HNMe2 adsorbed on hydroxylated MgO(111), with 13.1 bridging OH per nm², coverage 1.09 per nm², intact; r2SCAN+rVV10; distortion energy of the surface on adsorption 0.07 eV; adsorbate deformation energy 0.00 eV; interaction energy of the deformed adsorbate and surface -0.54 eV; dispersion component of the adsorption energy from the nonlocal correlation functional -0.22 eV
BF3 adsorbed on fluorinated monoclinic ZrO2(-111), with 18.0 F per nm², coverage 0.75 per nm², intact; r2SCAN+rVV10 (remark: the surface is metastable, as it has a lower form; a bond of the surface opens); distortion energy of the surface on adsorption 0.80 eV; adsorbate deformation energy 1.25 eV; interaction energy of the deformed adsorbate and surface -2.70 eV; dispersion component of the adsorption energy from the nonlocal correlation functional -0.24 eV; change in zero-point vibrational energy on adsorption 0.03 eV; maximum adsorbate vibrational wavenumber (harmonic approximation) 1399 cm^-1
PH3 adsorbed on Ge(111), with one Cl on each top Ge atom, coverage 0.80 per nm², intact; r2SCAN+rVV10; distortion energy of the surface on adsorption 0.00 eV; adsorbate deformation energy 0.00 eV; interaction energy of the deformed adsorbate and surface -0.14 eV; dispersion component of the adsorption energy from the nonlocal correlation functional -0.09 eV; change in zero-point vibrational energy on adsorption 0.02 eV; maximum adsorbate vibrational wavenumber (harmonic approximation) 2405 cm^-1
SiHCl3 adsorbed on bare hexagonal La2O3(0001), coverage 0.83 per nm², intact; r2SCAN+rVV10 (remark: at best metastable, as a reacted form is lower in r2SCAN+rVV10); distortion energy of the surface on adsorption 0.67 eV; adsorbate deformation energy 1.90 eV; interaction energy of the deformed adsorbate and surface -4.14 eV; dispersion component of the adsorption energy from the nonlocal correlation functional -0.37 eV; change in zero-point vibrational energy on adsorption 0.02 eV; maximum adsorbate vibrational wavenumber (harmonic approximation) 2008 cm^-1